Simulation summary

HfSiSe (space group P4/nmm) was studied in PET-OMAD-S (machine-learned potential), where its B0 equals 115 GPa.